Ga$_{3}$Zn$_{8}$Y$_{3}$ (Immm) by r²SCAN -> mean Bader basin volume (Y) 16.1 Å³, mean Bader basin volume (Zn) 17.8 Å³, mean Bader basin volume (Ga) 19.5 Å³
V$_{5}$As$_{4}$ (I4/m) by r²SCAN -> mean Bader basin volume (V) 10.8 Å³, mean Bader basin volume (As) 21.4 Å³
FrTl2IF2 (P21/m) by r²SCAN+rVV10 -> mean Bader basin volume (Fr) 39.5 Å³, mean Bader basin volume (Tl) 31.7 Å³, mean Bader basin volume (I) 51.7 Å³, mean Bader basin volume (F) 15.7 Å³
Cs2PbHgO4 (C2) by r²SCAN -> mean Bader basin volume (Cs) 32.9 Å³, mean Bader basin volume (Pb) 19.6 Å³, mean Bader basin volume (Hg) 23.2 Å³, mean Bader basin volume (O) 16.8 Å³
AmBaO$_{3}$ (C2/c) by r²SCAN -> mean Bader basin volume (Ba) 24.0 Å³, mean Bader basin volume (Am) 15.5 Å³, mean Bader basin volume (O) 14.7 Å³
GaInZnBr$_{4}$ (P2$_{1}$/m) by r²SCAN+rVV10 -> mean Bader basin volume (Zn) 13.0 Å³, mean Bader basin volume (In) 30.5 Å³, mean Bader basin volume (Ga) 24.6 Å³, mean Bader basin volume (Br) 36.3 Å³
Au$_{5}$MnSb (P4/mmm) by r²SCAN -> mean Bader basin volume (Mn) 11.1 Å³, mean Bader basin volume (Au) 20.5 Å³, mean Bader basin volume (Sb) 22.8 Å³
Ir$_{3}$Co$_{5}$ (Cmmm) by r²SCAN -> mean Bader basin volume (Co) 10.1 Å³, mean Bader basin volume (Ir) 16.5 Å³